Simulation summary

RPBE//rev-vdW-DF2 predicts that the (211) facet of cubic Mo3Al in Pm-3n, no. 223 (outer planes as cut: Mo2/Mo2/Al2Mo2/Mo2 at depths of 0.0/1.0/1.5/2.0 Å) (remark: not checked against measurements) has a surface energy (at mid-range chemical potentials) of 2.98 J/m2.
PBEsol on r2SCAN+rVV10 geometries gives a free-standing β-Ga2O3 (-201) slab (C2/m phase) with 6 cation layers (4 HF adsorbed per side per 45 Å², (2×1) surface unit cell, indices of the 12.2 × 3.0 × 5.8 Å bulk cell) (remark: not checked against measurements) a surface energy (mean of both faces, relative to the crystal and free HF at 0 K) of -0.86 J/m2, an energy relative to the bulk β (C2/m) phase and free HF at 0 K of -199.7 meV per cation and an energy change from the bare film (per HF taken up, negative if favorable) of -1.239 eV.
one-shot HSE06 on r2SCAN+rVV10 orbitals and geometries predicts that a free-standing (001) film of 5 cation layers cut from monoclinic (P21/c) ZrO2 (bare) (remark: not checked against measurements) has a surface energy (mean of both faces) of 1.47 J/m2 and an energy relative to the bulk monoclinic (P21/c) phase of 492.6 meV per cation.
PBEsol on r2SCAN+rVV10 geometries predicts that an unsupported (001) nanosheet comprising 6 cationic layers of orthorhombic Pca21-Hf0.5Zr0.5O2 (polar axis [001], Hf planes alternating with Zr planes, adsorbed F⁻ (positive face) and H⁺ (negative face), each at a coverage of 1 per 26 Å²) (remark: not checked against measurements) has a surface energy (mean of both faces, relative to the crystal and free HF at 0 K) of 1.13 J/m2, an energy relative to the bulk monoclinic (P21/c) phase and free HF at 0 K of 366.2 meV per cation and an energy of the crystal that it was cut from relative to the bulk monoclinic (P21/c) phase of 55.8 meV per cation.
r2SCAN+rVV10//rev-vdW-DF2 gives the (10-11) facet of hexagonal TaSi2 in P6422, no. 181 (outer planes as cut: Ta/TaSi/Si/Si at depths of 0.0/0.6/1.1/1.7 Å) (remark: not checked against measurements) a surface energy (at mid-range chemical potentials) of 3.31 J/m2.
optB88-vdW//rev-vdW-DF2 predicts that the (103) surface of Al3Ta in I4/mmm (outer planes as cut: Ta/Al/Al/Al at depths of 0.0/0.6/1.1/1.7 Å, axes: 3.8 × 3.8 × 8.6 Å) (remark: not checked against measurements) has a surface energy (at mid-range chemical potentials) of 2.85 J/m2.
PBEsol on r2SCAN+rVV10 geometries gives a substrate-free HfO2 film 6 cation layers thick, cut parallel to the (111) plane of the monoclinic P21/c crystal (before adsorption) (remark: not checked against measurements) a surface energy (mean of both faces) of 1.40 J/m2, an energy relative to the bulk monoclinic (P21/c) phase of 354.4 meV per cation and a magnitude of the difference between its faces' vacuum levels of 0.00 eV.
r2SCAN+rVV10//rev-vdW-DF2 predicts that the (201) surface of PtSi in Pnma (outer planes as cut: Si/Pt/Pt/Si at depths of 0.0/0.1/1.1/1.2 Å, axes: 5.7 × 3.6 × 6.0 Å) (remark: not checked against measurements) has a surface energy of 1.90 J/m2.